Compound & Case & Theory & Remark & Result \\
\hline
F-terminated amorphous SiO2 (4.1 F nm⁻²) & (dimethylamino)trimethylsilane adsorbed, 1.45 nm² surface unit cell & transition-state theory on optB88-vdW//r²SCAN+rVV10 & not checked against measurements; one patch of a glass that a learned potential made; the slab has a lower form & Ea(molecular desorption, 250 °C) in the Arrhenius rate law 0.78 eV; log10[k_des,mol (s⁻¹)] at 150 °C 8.6; log10[k_des,mol (s⁻¹)] at 250 °C 10.4; log10[k_des,mol (s⁻¹)] at 350 °C 11.6; log10[k_des,mol (s⁻¹)] at 450 °C 12.4 \\
amorphous Si3N4 with 4.3 NH2 and 4.3 NH per nm² & TiBr4 adsorbed, 1.16 nm² cell & transition-state theory on r²SCAN+rVV10 & not checked against measurements; includes a surface proton's move; one patch of a glass that a learned potential made; the slab has a lower form & Ea(molecular desorption, 250 °C) in the Arrhenius rate law 1.65 eV; log10 of the pre-exponential factor for molecular desorption in s⁻¹ at 250 °C 17.7; log10[k_des,mol (s⁻¹)] at 150 °C -1.9; log10[k_des,mol (s⁻¹)] at 250 °C 1.9; log10[k_des,mol (s⁻¹)] at 350 °C 4.4; log10[k_des,mol (s⁻¹)] at 450 °C 6.2 \\
bare W(110) & (1,3-cyclohexadiene)(p-cymene)ruthenium adsorbed, 1.13 nm² cell & transition-state theory on r²SCAN+rVV10 & crowded by its periodic images; the adsorbed molecule has a nearly broken bond & Ea(molecular desorption, 250 °C) in the Arrhenius rate law 4.93 eV; log10 of the pre-exponential factor for molecular desorption in s⁻¹ at 250 °C 20.2; log10[k_des,mol (s⁻¹)] at 150 °C -38.5; log10[k_des,mol (s⁻¹)] at 250 °C -27.2; log10[k_des,mol (s⁻¹)] at 350 °C -19.6; log10[k_des,mol (s⁻¹)] at 450 °C -14.2 \\
bare a-Al2O3 & (dimethylamino)trimethylsilane adsorbed, 1.11 nm² surface unit cell & transition-state theory on ωB97M-V//r²SCAN+rVV10 & not checked against measurements; one patch of a glass that a learned potential made & Ea(molecular desorption, 250 °C) in the Arrhenius rate law 1.84 eV; log10[k_des,mol (s⁻¹)] at 150 °C -2.8; log10[k_des,mol (s⁻¹)] at 250 °C 1.4; log10[k_des,mol (s⁻¹)] at 350 °C 4.2; log10[k_des,mol (s⁻¹)] at 450 °C 6.2 \\
bare Ru(0001) & tetrakis(ethylmethylamido)hafnium adsorbed on a full inhibitor layer of trimethoxy(propyl)silane (bound by Si(nPr)(OMe)3 → SiC6H15O3* + ½ H2; 1.9 per nm²), less one molecule per cell,, 1.57 nm² cell & transition-state theory on r²SCAN+rVV10 & not checked against measurements; the inhibitors move aside, over an unknown barrier; with estimated vibrations & Ea(molecular desorption, 250 °C) in the Arrhenius rate law 2.42 eV; log10 of the pre-exponential factor for molecular desorption in s⁻¹ at 250 °C 23.8; log10[k_des,mol (s⁻¹)] at 150 °C -5.0; log10[k_des,mol (s⁻¹)] at 250 °C 0.5; log10[k_des,mol (s⁻¹)] at 350 °C 4.2 \\